DFT-r2SCAN predicts that tetragonal Cd2 Mg1 S4 Zn1 (P-42m, No. 111) has a CBM effective mass of 0.20 m_0.
DFT-r2SCAN gives cubic Fe1 H6 Zn2 (Fm-3m, No. 225) a CBM effective mass of 0.78 m_0.
DFT (LDA) gives monoclinic H1 O1 Sc1 Se1 (P21/m, No. 11) a CBM effective mass of 1.16 m_0.
TASK predicts that monoclinic Pb5 S2 Sn1 Te4 (Cm, No. 8) has a CBM effective mass of 0.26 m_0.
DFT-PBEsol predicts that La2Hf2O5Se2 (I4/mmm) has a CBM effective mass of 0.58 m_0.
DFT-PBEsol gives rhombohedral Cl6 Rb3 Y1 (R-3, No. 148) a CBM effective mass of 0.50 m_0.
r²SCAN+D4 gives hexagonal Al1 O3 P1 Sr3 (P63/mmc, No. 194) a CBM effective mass of 0.24 m_0.
DFT-PBEsol predicts that SrPbHf2O6 (Imm2) has a CBM effective mass of 0.48 m_0.
PBEsol+U gives tetragonal Ge1 P4 Si1 Zn2 (I-4, No. 82) a CBM effective mass of 0.45 m_0.
MVS gives NaAg3TiS4 (P-43m) a CBM effective mass of 1.93 m_0.
DFT-HSE06 gives rhombohedral Mg4 S1 Se2 Te1 (R3m, No. 160) a CBM effective mass of 0.22 m_0.
DFT-r2SCAN predicts that rhombohedral Au1 Br1 O2 Sr2 (R-3m, No. 166) has a CBM effective mass of 0.62 m_0.
DFT-PBEsol predicts that NaScBi2O6 (R3) has a CBM effective mass of 0.50 m_0.
DFT-r2SCAN gives Ag2ZnSiSe2S2 (Pc) a CBM effective mass of 0.18 m_0.
optB88-vdW predicts that triclinic S2 Te4 W3 (P1, No. 1) (remark: doubtful) has a CBM effective mass of 0.76 m_0.
HSE06+D3(BJ) gives orthorhombic Cl4 O4 Sc3 V1 (Fmm2, No. 42) (remark: doubtful) a CBM effective mass of 4.32 m_0.
DFT-HSE06 gives tetragonal As2 Ba1 Li1 Sc1 (I-4m2, No. 119) a CBM effective mass of 0.38 m_0.
HSE06+D3(BJ) predicts that monoclinic Ga2 In2 S1 Se2 Te1 (Pm, No. 6) has a CBM effective mass of 0.19 m_0.
TM predicts that Pb3HgTe4 (Pm) has a CBM effective mass of 0.31 m_0.
DFT-PBEsol gives monoclinic Cl2 La2 O1 Pb2 S3 (Pm, No. 6) a CBM effective mass of 0.44 m_0.
HLE16 gives rhombohedral Cd3 Hg2 Se2 Te3 (R3m, No. 160) (remark: doubtful: the gap is so narrow that the bands may be inverted) a CBM effective mass of 0.06 m_0.
DFT (LDA) predicts that orthorhombic As1 Bi1 Ca1 Mg1 Sr1 (Cmc21, No. 36) has a CBM effective mass of 0.28 m_0.
optPBE-vdW predicts that monoclinic Al2 As5 Ga4 P1 (Cm, No. 8) has a CBM effective mass of 0.06 m_0.
PBEsol+U predicts that Zn6HfO8 (Fm-3m) has a CBM effective mass of 0.21 m_0.